Computed values

| formula | functional | activation energy for return [eV] |
|---|---|---|
| Tl knocked out of InP at +1% strain | PBEsol with the dimer method | 0.227 |